Calculated properties

CCSD(T)//ωB97X-D3(BJ) gives the reaction FeF(CO)$_{3}$(g) + e⁻ → FeF(CO)$_{2}$⁺(g) + CO(g) + 2e⁻ (remark: not checked against measurements; some of this molecule's thresholds have a large triples correction; a ground state's spin is unsure) a thermochemical threshold energy at 0 K of 8.39 eV.
RPBE predicts that the Ru_Mo substitutional defect at the (114) symmetric [1$\bar{1}$0]-tilt grain boundary in C11b MoSi$_{2}$ (one solute atom per 0.81 nm²) (remark: not checked against measurements; the fracture surfaces are metastable) has a Rice-Wang change in the work of separation per solute atom (negative if embrittling) (solute at its most stable site on either fracture surface) of -0.67 eV.